- BiTi4N2S [No. 187], (11-20) surface plane, film 6.4 angstroms in thickness: BEEF-vdW work function Φ 3.99 eV
- Mn2ZnC [R-3m], (11-20) surface, 8.4 Å film: HSE (remark: doubtful) work function Φ 4.09 eV